Computed values

[DFT-PBEsol] InGa5Sb6 (space group P3m1): heat of formation = -0.09 eV atom⁻¹
[MACE-MPA-0 (machine-learned potential)] BaMg2Zn2 intermetallic (space group C2/m, No. 12): lowest optical-branch frequency at the BZ center (negative for an imaginary mode) = 64.86 cm-1